Computed values

r2SCAN run on Pt6Rh5V [Immm, #71] finished: number of electrons in occupied 3d states per V atom = 3.7, band center ε_3d − EF of occupied V states = -2.54 eV, number of electrons in occupied 4d states per Rh atom = 8.2, band center ε_4d − EF of occupied Rh states = -2.76 eV, number of electrons in occupied 5d states per Pt atom = 8.8, band center ε_5d − EF of occupied Pt states = -3.99 eV
r2SCAN run on RhInO3 perovskite finished: number of electrons in occupied 5s states per In atom = 0.6, normalized first moment of the occupied In 5s projected density of states about the VBM = -6.19 eV, number of electrons in occupied 5p states per In atom = 0.7, normalized first moment of the occupied In 5p projected density of states about the VBM = -5.21 eV, number of electrons in occupied 4d states per Rh atom = 7.3, normalized first moment of the occupied Rh 4d projected density of states about the VBM = -2.56 eV
r2SCAN+U run on VP2O7 [Fdd2, #43] finished: number of electrons in occupied 3d states per V atom = 3.0, normalized first moment of the occupied V 3d projected density of states about the VBM = -3.19 eV, number of electrons in occupied 3p states per P atom = 1.0, normalized first moment of the occupied P 3p projected density of states about the VBM = -7.22 eV, number of electrons in occupied 2p states per O atom = 4.8, normalized first moment of the occupied O 2p projected density of states about the VBM = -4.46 eV
r2SCAN run on Ba2NiPdN [P4/mmm] finished: number of electrons in occupied 5p states per Ba atom = 6.0, band center ε_5p − EF of occupied Ba states = -13.44 eV, number of electrons in occupied 3d states per Ni atom = 8.6, band center ε_3d − EF of occupied Ni states = -2.18 eV, number of electrons in occupied 4d states per Pd atom = 9.7, band center ε_4d − EF of occupied Pd states = -2.09 eV
r2SCAN+rVV10 run on AgCu3Ba2Sb4 [P-4m2, #115] finished: number of electrons in occupied 5s states per Sb atom = 1.8, band center ε_5s − EF of occupied Sb states = -9.36 eV, number of electrons in occupied 5p states per Sb atom = 4.1, band center ε_5p − EF of occupied Sb states = -2.83 eV
r2SCAN run on CuNa5O2S [P4/mmm, #123] finished: number of electrons in occupied 3d states per Cu atom = 9.5, normalized first moment of the occupied Cu 3d projected density of states about the VBM = -1.51 eV, number of electrons in occupied 2p states per O atom = 5.3, normalized first moment of the occupied O 2p projected density of states about the VBM = -2.51 eV, number of electrons in occupied 3p states per S atom = 5.4, normalized first moment of the occupied S 3p projected density of states about the VBM = -1.46 eV
r2SCAN run on Ni6In2C [Fm-3m] finished: number of electrons in occupied 2p states per C atom = 3.4, band center ε_2p − EF of occupied C states = -5.90 eV
r2SCAN run on CaZn2Si2O7·H2O [Aea2, #41] finished: number of electrons in occupied 2p states per O atom = 5.2, normalized first moment of the occupied O 2p projected density of states about the VBM = -2.73 eV
r2SCAN+rVV10 run on Ba5TlI5 [C2/m, #12] finished: number of electrons in occupied 5p states per I atom = 5.7, band center ε_5p − EF of occupied I states = -4.91 eV
r2SCAN run on V6SiSb [Pm-3, #200] finished: number of electrons in occupied 5p states per Sb atom = 3.7, band center ε_5p − EF of occupied Sb states = -4.46 eV
r2SCAN+rVV10 run on C20H26N4O6 [P-1, #2] finished: number of electrons in occupied 2p states per N atom = 3.8, normalized first moment of the occupied N 2p projected density of states about the VBM = -6.16 eV
r2SCAN run on Rh3CrSe4 [P-43m, #215] finished: number of electrons in occupied 3d states per Cr atom = 5.2, band center ε_3d − EF of occupied Cr states = -2.28 eV, number of electrons in occupied 4d states per Rh atom = 8.2, band center ε_4d − EF of occupied Rh states = -2.76 eV, number of electrons in occupied 4p states per Se atom = 4.2, band center ε_4p − EF of occupied Se states = -4.67 eV